Computed values

- ordered PtGe₀.₅Si₀.₅(100) (Pmn2₁, #31), 3.6 Å slab: PBEsol E_surf 1.14 J/m²
- ordered PbSe₀.₅S₀.₅(110) (P4/mmm, #123), 12.2 Å slab: PBEsol (remark: doubtful: it includes the strain energy of another functional's geometry) E_surf 0.22 J/m²
- ordered Ga₀.₅Al₀.₅N(112̄0) (P3m1, #156), 6.3 Å slab: PBEsol (remark: doubtful: it includes the strain energy of another functional's geometry) E_surf 2.12 J/m²
- wurtzite AlSb(112̄0), 13.0 Å slab: LDA (remark: doubtful: it includes the strain energy of another functional's geometry) E_surf 0.64 J/m²
- Fe₃Ni₂(110) (C2/m, #12), 3.8 Å slab: EAM (force field) E_surf 1.77 J/m²
- ReSTe(001) (F4̄3m, #216), 15.0 Å slab: LDA (remark: doubtful: it includes the strain energy of another functional's geometry) E_surf 0.83 J/m²
- Cd₆Te₅Se(101̄0) (P31m, #157), 20.8 Å slab: Stillinger-Weber (force field) E_surf 0.60 J/m²
- rock salt ScN(001), 6.7 Å slab: SevenNet-0 (machine-learned potential) E_surf 1.19 J/m²